Computed values

## Ir(111) (clean surface), C atom (in C2H6In; bonded to 3 H and In; one of 2 alike) of the adsorbed product of the step InMe3 → InMe2* + Me*, 0.98 nm⁻² coverage
r²SCAN ΔSCF on r²SCAN+rVV10 geometries results
remark: not checked against measurements; the product may have lower forms
core-level C 1s binding-energy shift (relative to C bonded to 3 H and In in gaseous InMe3, after adding the adsorbate-free surface's work function): -1.20 eV
initial-state part of the C 1s shift (relative to C bonded to 3 H and In in gaseous InMe3, after adding the adsorbate-free surface's work function): 1.13 eV
final-state (screening) part of the C 1s shift (relative to C bonded to 3 H and In in gaseous InMe3, after adding the adsorbate-free surface's work function): -2.33 eV

## clean TiN(100), reaction RuCp2 → C10H9Ru* + H* (by C-H scission, with the H going to the surface's N; RuCp2 = bis(cyclopentadienyl)ruthenium) at a full inhibitor layer of acetylacetone (enol) (bound by Hacac → C5H7O2* + ½ H2; 3.4 per nm²), less one molecule per cell,, 1.78 nm² slab cell, gas phase at 10 Pa
transition-state theory on rev-vdW-DF2//r²SCAN+rVV10 results
remark: not checked against measurements; the product can fall back, so it assumes a further step that takes 1 s; with estimated vibrations
log10 of the net rate per site in s⁻¹, ignoring competing reactions (150 °C): -31.3
log10 of the net rate per site in s⁻¹, ignoring competing reactions (250 °C): -27.7
log10 of the net rate per site in s⁻¹, ignoring competing reactions (350 °C): -25.2

## aqueous-phase B–O bond scission by H2O, assisted by H2SO4, in the B(OH)2–OSi(OH)3 cluster model of borosilicate glass, 3 additional explicit water molecules, 1 M preassociated etchant, associative pathway
ωB97M-V/SMD//B3LYP-D4 results
remark: this method missed its lab check
electronic energy of the product complex relative to the separated reactants: -49.3 kJ/mol

## gaseous TeH(SH), name: hydrido(sulfanyl)tellurium
ωB97X-D3(BJ) results
Te-H distance (center to ligand): 1.655 Å
Te-S distance: 2.363 Å
H-Te-S angle: 96 degrees